Calculations on Ti<sub>3</sub>ON [C2/m, no. 12] (spin-orbit: if heavy) with r2SCAN yield an α²F-weighted log-average phonon energy from r2SCAN, including any correction for SOC of 23.4 meV, a London magnetic penetration depth of the defect-free crystal of 76 nm, a clean-limit coherence length (r2SCAN, with any SOC correction) of 53 nm, a r2SCAN Fermi-surface spread of the superconducting gap Δ<sub>k</sub>, including any spin-orbit correction of 43 % and a λ × mean-squared phonon energy from r2SCAN (SOC correction included, if any) of 671 meV².
Calculations on Tc<sub>2</sub>Si [Pnma, no. 62] (spin-orbit: if heavy) with r2SCAN yield an α²F-weighted log-average phonon energy from r2SCAN, including any correction for SOC of 15.3 meV, a London magnetic penetration depth of the defect-free crystal (r2SCAN plus any SOC correction) of 78 nm, a clean-limit coherence length (r2SCAN, with any SOC correction) of 28 nm, a r2SCAN Fermi-surface spread of the superconducting gap Δ<sub>k</sub>, including any spin-orbit correction of 27 % and a λ × mean-squared phonon energy from r2SCAN (SOC correction included, if any) of 341 meV².
Calculations on Hf<sub>2</sub>TaB<sub>6</sub> [P6/mmm, no. 191] with Eliashberg theory (on r2SCAN's linear response, with PBEsol's spin-orbit correction) yield an α²F-weighted log-average phonon energy from r2SCAN, including any correction for SOC of 32.0 meV.
With r2SCAN, we obtain for Ru<sub>4</sub>Rh<sub>5</sub> [R-3m, no. 166] (spin-orbit: if heavy) an α²F-weighted log-average phonon energy from r2SCAN, including any correction for SOC of 21.9 meV, a London magnetic penetration depth of the defect-free crystal (r2SCAN plus any SOC correction) of 31 nm, a clean-limit coherence length (r2SCAN, with any SOC correction) of 547 nm, a r2SCAN Fermi-surface spread of the superconducting gap Δ<sub>k</sub>, including any spin-orbit correction of 39 % and a λ × mean-squared phonon energy from r2SCAN (SOC correction included, if any) of 234 meV².
With r2SCAN, we obtain for Ti<sub>2</sub>Nb<sub>2</sub>C<sub>3</sub> [R-3m, no. 166] (spin-orbit: if heavy) an α²F-weighted log-average phonon energy from r2SCAN, including any correction for SOC of 36.2 meV, a λ × mean-squared phonon energy from r2SCAN (SOC correction included, if any) of 631 meV² and a thermodynamic critical field H<sub>c</sub> at 0 K of 0 mT.
Calculations on Li<sub>5</sub>Sr<sub>2</sub>Al<sub>5</sub> [P-6m2, no. 187] (spin-orbit: if heavy) with r2SCAN yield an α²F-weighted log-average phonon energy from r2SCAN, including any correction for SOC of 18.8 meV and a λ × mean-squared phonon energy from r2SCAN (SOC correction included, if any) of 169 meV².
With r2SCAN, we obtain for Sc<sub>2</sub>RhAl [Fm-3m, no. 225] (spin-orbit: if heavy) an α²F-weighted log-average phonon energy from r2SCAN, including any correction for SOC of 13.0 meV, a London magnetic penetration depth of the defect-free crystal (r2SCAN plus any SOC correction) of 55 nm, a clean-limit coherence length (r2SCAN, with any SOC correction) of 4697 nm and a λ<sub>ep</sub>⟨(ħω)²⟩ of 121 meV².
Calculations on Sc<sub>4</sub>MgZn<sub>5</sub> [P4/mmm, no. 123] (spin-orbit: if heavy) with r2SCAN yield an α²F-weighted log-average phonon energy from r2SCAN, including any correction for SOC of 15.4 meV and a λ × mean-squared phonon energy from r2SCAN (SOC correction included, if any) of 121 meV².
With r2SCAN, we obtain for Y<sub>2</sub>AgAl<sub>3</sub> [R-3m, no. 166] (spin-orbit: if heavy) an α²F-weighted log-average phonon energy from r2SCAN, including any correction for SOC of 18.1 meV, a London magnetic penetration depth of the defect-free crystal (r2SCAN plus any SOC correction) of 50 nm, a clean-limit coherence length (r2SCAN, with any SOC correction) of 5062 nm and a λ × mean-squared phonon energy from r2SCAN (SOC correction included, if any) of 161 meV².
With r2SCAN, we obtain for RbNa<sub>3</sub>Ag<sub>8</sub> [P3m1, no. 156] (spin-orbit: if heavy) an α²F-weighted log-average phonon energy from r2SCAN, including any correction for SOC of 8.8 meV and a λ<sub>ep</sub>⟨(ħω)²⟩ of 25.9 meV².
Calculations on LaCu<sub>2</sub>Ga<sub>2</sub> [I4/mmm, no. 139] (spin-orbit: if heavy) with r2SCAN yield an α²F-weighted log-average phonon energy from r2SCAN, including any correction for SOC of 7.8 meV, a London magnetic penetration depth of the defect-free crystal of 49 nm, a clean-limit coherence length (r2SCAN, with any SOC correction) of 165 nm, a r2SCAN Fermi-surface spread of the superconducting gap Δ<sub>k</sub>, including any spin-orbit correction of 29 % and a λ × mean-squared phonon energy from r2SCAN (SOC correction included, if any) of 112 meV².
Calculations on ZrNbC<sub>2</sub> [R-3m, no. 166] (spin-orbit: if heavy) with r2SCAN yield an α²F-weighted log-average phonon energy from r2SCAN, including any correction for SOC of 32.3 meV, a London magnetic penetration depth of the defect-free crystal of 44 nm, a clean-limit coherence length (r2SCAN, with any SOC correction) of 91 nm, a r2SCAN Fermi-surface spread of the superconducting gap Δ<sub>k</sub>, including any spin-orbit correction of 33 % and a λ × mean-squared phonon energy from r2SCAN (SOC correction included, if any) of 1278 meV².
With r2SCAN, we obtain for MgTi3N4 [Pm-3m] (spin-orbit: if heavy) an α²F-weighted log-average phonon energy from r2SCAN, including any correction for SOC of 38.7 meV, a London magnetic penetration depth of the defect-free crystal (r2SCAN plus any SOC correction) of 43 nm, a clean-limit coherence length (r2SCAN, with any SOC correction) of 208 nm, a r2SCAN Fermi-surface spread of the superconducting gap Δ<sub>k</sub>, including any spin-orbit correction of 115 %, a λ × mean-squared phonon energy from r2SCAN (SOC correction included, if any) of 1069 meV² and a depairing current density J<sub>d</sub> of the defect-free crystal of 26.1 MA/cm².
With r2SCAN, we obtain for La<sub>4</sub>Mg [I4/m, no. 87] (spin-orbit: if heavy) an α²F-weighted log-average phonon energy from r2SCAN, including any correction for SOC of 4.8 meV, a London magnetic penetration depth of the defect-free crystal (r2SCAN plus any SOC correction) of 96 nm, a clean-limit coherence length (r2SCAN, with any SOC correction) of 16 nm, a r2SCAN Fermi-surface spread of the superconducting gap Δ<sub>k</sub>, including any spin-orbit correction of 19 % and a λ × mean-squared phonon energy from r2SCAN (SOC correction included, if any) of 75 meV².
With r2SCAN, we obtain for SrCaZn3 [Cmcm] (spin-orbit: if heavy) an α²F-weighted log-average phonon energy from r2SCAN, including any correction for SOC of 8.5 meV, a London magnetic penetration depth of the defect-free crystal (r2SCAN plus any SOC correction) of 54 nm, a clean-limit coherence length (r2SCAN, with any SOC correction) of 368 nm, a r2SCAN Fermi-surface spread of the superconducting gap Δ<sub>k</sub>, including any spin-orbit correction of 52 % and a λ × mean-squared phonon energy from r2SCAN (SOC correction included, if any) of 77 meV².
With r2SCAN, we obtain for Nb<sub>2</sub>Ge [I4/mcm, no. 140] (spin-orbit: if heavy) an α²F-weighted log-average phonon energy from r2SCAN, including any correction for SOC of 16.5 meV, a London magnetic penetration depth of the defect-free crystal (r2SCAN plus any SOC correction) of 78 nm, a clean-limit coherence length (r2SCAN, with any SOC correction) of 49 nm, a r2SCAN Fermi-surface spread of the superconducting gap Δ<sub>k</sub>, including any spin-orbit correction of 78 % and a λ × mean-squared phonon energy from r2SCAN (SOC correction included, if any) of 251 meV².
With r2SCAN, we obtain for Ba<sub>2</sub>CaRh [C2/m, no. 12] (spin-orbit: if heavy) an α²F-weighted log-average phonon energy from r2SCAN, including any correction for SOC of 6.5 meV and a λ<sub>ep</sub>⟨(ħω)²⟩ of 18.2 meV².
Calculations on La<sub>2</sub>Ni<sub>3</sub>ZnSi<sub>4</sub> [P-4m2, no. 115] (spin-orbit: if heavy) with r2SCAN yield an α²F-weighted log-average phonon energy from r2SCAN, including any correction for SOC of 17.8 meV, a London magnetic penetration depth of the defect-free crystal (r2SCAN plus any SOC correction) of 55 nm, a clean-limit coherence length (r2SCAN, with any SOC correction) of 3535 nm and a λ × mean-squared phonon energy from r2SCAN (SOC correction included, if any) of 192 meV².
With r2SCAN, we obtain for V<sub>3</sub>C<sub>2</sub> [R-3m, no. 166] (spin-orbit: if heavy) an α²F-weighted log-average phonon energy from r2SCAN, including any correction for SOC of 39.0 meV, a λ × mean-squared phonon energy from r2SCAN (SOC correction included, if any) of 780 meV² and a depairing current density J<sub>d</sub> of the defect-free crystal of 0.00 MA/cm².
With r2SCAN, we obtain for Nb<sub>5</sub>GeB<sub>2</sub> [I4/mcm, no. 140] (spin-orbit: if heavy) an α²F-weighted log-average phonon energy from r2SCAN, including any correction for SOC of 25.8 meV and a λ × mean-squared phonon energy from r2SCAN (SOC correction included, if any) of 240 meV².
With r2SCAN, we obtain for Sc<sub>2</sub>ZrN<sub>3</sub> [P-3m1, no. 164] (spin-orbit: if heavy) an α²F-weighted log-average phonon energy from r2SCAN, including any correction for SOC of 40.9 meV, a London magnetic penetration depth of the defect-free crystal (r2SCAN plus any SOC correction) of 47 nm, a ξ<sub>0</sub> (clean limit) of 1407 nm and a λ × mean-squared phonon energy from r2SCAN (SOC correction included, if any) of 856 meV².
With r2SCAN, we obtain for ScTi<sub>4</sub>N<sub>5</sub> [I4/m, no. 87] (spin-orbit: if heavy) an α²F-weighted log-average phonon energy from r2SCAN, including any correction for SOC of 34.3 meV, a London magnetic penetration depth of the defect-free crystal (r2SCAN plus any SOC correction) of 41 nm, a clean-limit coherence length (r2SCAN, with any SOC correction) of 49 nm, a r2SCAN Fermi-surface spread of the superconducting gap Δ<sub>k</sub>, including any spin-orbit correction of 39 % and a λ × mean-squared phonon energy from r2SCAN (SOC correction included, if any) of 1260 meV².
With r2SCAN, we obtain for CaRhGe [P4/nmm, no. 129] (spin-orbit: if heavy) an α²F-weighted log-average phonon energy from r2SCAN, including any correction for SOC of 15.9 meV and a λ × mean-squared phonon energy from r2SCAN (SOC correction included, if any) of 98 meV².
With r2SCAN, we obtain for Sc<sub>4</sub>BSe<sub>3</sub> [R-3m, no. 166] (spin-orbit: if heavy) an α²F-weighted log-average phonon energy from r2SCAN, including any correction for SOC of 18.4 meV and a λ × mean-squared phonon energy from r2SCAN (SOC correction included, if any) of 142 meV².